Q: What does VASP (PBEsol with hybrid band edges) give for SnS grown in a hydrogen ambient (10^−2.5 bar, 600 °C, anion share 1) with K at a doping level of 10^20.2 cm⁻³ and given a post-growth anneal at 275 °C (remark: hydrogen from H2 or its compound with the anion, whichever gives it the lower chemical potential)?
A: The log10 of the holes per cm³ is 20.20, the acceptor level is 0.00140 eV, the log10 of the solubility per cm³ is 19.83 and the supersaturation is 0.143 eV.

Q: What does HSE (33% exact exchange) defect energies in mass action give for Na-doped SnSe (10^18.1 cm⁻³) grown at 200 °C with an anion share of 1?
A: The log10 of the holes per cm³ is 18.10 and the supersaturation is 0.00504 eV.

Task: estimate the DFT code (r²SCAN) result for Nb-doped WS2 (10^20.7 cm⁻³) grown at 400 °C with an anion share of 0.
Answer: log10 of the holes per cm³ 20.70, acceptor level 0.110 eV and supersaturation 0.565 eV

Task: estimate the VASP (PBEsol with hybrid band edges) result for GaAs, doped with 10^18.4 cm⁻³ Be, grown at 850 °C with anion share 0.5.
Answer: log10 of the holes per cm³ 18.40, acceptor level 0.0202 eV, log10 of the compensating charge per cm³ 14.86 and supersaturation -0.760 eV

Q: What does VASP (PBEsol with hybrid band edges) give for Ga-doped Ge (10^19.63 cm⁻³) grown at 900 °C?
A: The log10 of the holes per cm³ is 19.63, the acceptor level is 0.00817 eV and the supersaturation is -0.656 eV.

Task: estimate the VASP (PBEsol) result for 10^20.2 cm⁻³ Al-doped 4H-SiC from growth at 2100 °C and anion share 0.8.
Answer: log10 of the holes per cm³ 19.77 and supersaturation -0.397 eV

Task: estimate the VASP (PBEsol with hybrid band edges) result for Zn-doped GaSb (10^18 cm⁻³) grown at 700 °C with an anion share of 0.45.
Answer: log10 of the holes per cm³ 18.63, acceptor level 0.0107 eV, log10 of the solubility per cm³ 20.31 and supersaturation -0.849 eV